Formula  Space group  System  Method  Result
I$_4$MgV  P2/m, #10  -  HSE06+D3  lattice parameter a 6.986 angstrom; b lattice parameter 4.126 angstrom; cell length c 7.124 angstrom; ρ 4.714 g/cm^3; ⟨d$_{NN}$⟩ 2.866 angstrom; ∠(a, c) of the conventional cell 89.98 degrees
ZrTi6Sb6  P6/mmm  -  r²SCAN  lattice parameter a 5.676 angstrom; cell length c 9.308 angstrom
GaMn  R$\bar{3}$m, #166  Ga-site Ge (GeGa) (site 1 of 3), 1 of 13 replaced  r²SCAN  lattice parameter a 12.64 angstrom; cell length c 7.935 angstrom; average distance from the impurity site to the 12 nearest atoms 2.614 angstrom; relative change in mean atomic volume -1.056 %
BaLaSb  I4/mmm  -  r²SCAN  lattice parameter a 5.002 angstrom; cell length c 18.53 angstrom